PBEsol+SOC gives intermetallic Ti5Co3Al2 (P4/mmm, tetragonal) a magnetic moment of 0.09 Bohr magnetons per atom.
HSE06 predicts that MgMn4ZnSe6 (Amm2) has a magnetic moment of 1.67 Bohr magnetons per atom.
r2SCAN predicts that a (110) film of FeSi2 (about 8 Å thick, with Cr for the outermost Fe) has a magnetic moment of 0.66 Bohr magnetons per atom.
vdW-DF-cx+U predicts that Heusler ErAu2In has a magnetic moment of 0.75 Bohr magnetons per atom.
PBEsol gives the vanadium(IV) oxide(110) surface (I4/m, tetragonal) (14.1 Å thick film) a magnetic moment of 0.33 Bohr magnetons per atom.
HSE06 gives copper(II) metavanadate (P-1, triclinic) a magnetic moment of 0.11 Bohr magnetons per atom.
MGGAC gives the intermetallic MgFe2(10-10) surface (P63/mmc, hexagonal) (12.4 Å thick film) a magnetic moment of 1.75 Bohr magnetons per atom.
PBEsol gives the (110) surface of FeRhAl2 (P4/mmm) (4.1 Å film) a magnetic moment of 0.54 Bohr magnetons per atom.
HSE06 predicts that a (100)-oriented film of intermetallic RuCoNiAl (thickness of about 7 Å, with substitution of the outermost Al by Pt) has a magnetic moment of 1.20 Bohr magnetons per atom.
vdW-DF2 predicts that the (001) surface of Pb2RuBiO6 (P21/c) (16.6 Å film) (remark: not the ground state) has a magnetic moment of 0.29 Bohr magnetons per atom.
HSE06 gives Cr2In4SeS7 (Cm, monoclinic) a magnetic moment of 0.50 Bohr magnetons per atom.
MGGAC predicts that BaMnAs2O8 (C2/m) (remark: not the ground state) has a magnetic moment of 0.25 Bohr magnetons per atom.
PBEsol+SOC predicts that Ta3V3Si2Ge (P-6, hexagonal) has a magnetic moment of 0.26 Bohr magnetons per atom.
LDA gives a (0001) film of Rh2Co (about 13 Å thick ({111} on the underlying cubic axes), with Ir for the outermost Rh) a magnetic moment of 0.55 Bohr magnetons per atom.
r2SCAN gives GdRu2B2 (gadolinium ruthenium boride) (Fddd, orthorhombic) a magnetic moment of 1.40 Bohr magnetons per atom.
r2SCAN predicts that intermetallic Co2Cu2Al (I4/mmm, tetragonal) has a magnetic moment of 0.56 Bohr magnetons per atom.
PBEsol predicts that the (110) surface of Cr3Si4 (I4/mmm) (4.3 Å film) has a magnetic moment of 0.20 Bohr magnetons per atom.
HSE06 gives the intermetallic Co5Ga4Al(110) surface (P4/mmm, tetragonal) (4.0 Å thick film) a magnetic moment of 0.84 Bohr magnetons per atom.
HSE06 predicts that Cu3O2F2 (P21/c, monoclinic) (remark: doubtful: two programs disagree under PBEsol) has a magnetic moment of 0.43 Bohr magnetons per atom.
HSE06 gives the (010) face of FeBi2SnO6 (iron bismuth tin oxide) (P21/c, monoclinic) (6.0 Å thick film) a magnetic moment of 0.40 Bohr magnetons per atom.
rev-vdW-DF2+SOC gives intermetallic Ti2MnFe (Fm-3m, cubic) a magnetic moment of 0.11 Bohr magnetons per atom.
LDA predicts that the (100) face of Rb4IrO4 (rubidium iridium oxide) (I4/m, tetragonal) (4.1 Å thick film) (remark: not the ground state) has a magnetic moment of 0.32 Bohr magnetons per atom.
r2SCAN gives the (111) surface of Ta2Co6B (Fm-3m) (12.7 Å film) a magnetic moment of 0.26 Bohr magnetons per atom.
r2SCAN gives the (001) surface of FeCo4Ni7 (P-1) (12.0 Å film) a magnetic moment of 1.30 Bohr magnetons per atom.
PBEsol predicts that the intermetallic RuCo2Ni(11-20) surface (R3m, rhombohedral) (7.6 Å thick film) has a magnetic moment of 0.93 Bohr magnetons per atom.
HSE06 predicts that the intermetallic FeCo3Ni8(10-10) surface (P-31m, trigonal) (3.7 Å thick film) (remark: doubtful: the cells may be in different spin or electronic states, so their differences needn't come from the stated change) has a magnetic moment of 1.37 Bohr magnetons per atom.
r2SCAN predicts that intermetallic EuIrSn2 (Cmcm, orthorhombic) has a magnetic moment of 1.73 Bohr magnetons per atom.
r2SCAN predicts that the intermetallic RhCo2Ni2Al5(110) surface (P4/mmm, tetragonal) (6.1 Å thick film) has a magnetic moment of 0.15 Bohr magnetons per atom.
r2SCAN+rVV10 gives intermetallic RhCo3Pt (R3m, rhombohedral) a magnetic moment of 1.35 Bohr magnetons per atom.
r2SCAN gives the (10-11) surface of corundum-type V2O3 (R-3c) (7.9 Å film) (remark: doubtful) a magnetic moment of 0.33 Bohr magnetons per atom.
PBEsol+SOC gives the intermetallic CoPt8(100) surface (I4/mmm, tetragonal) (4.1 Å thick film) (remark: doubtful) a magnetic moment of 0.46 Bohr magnetons per atom.
r2SCAN gives Zr5Fe4Co (P4/mmm) a magnetic moment of 0.36 Bohr magnetons per atom.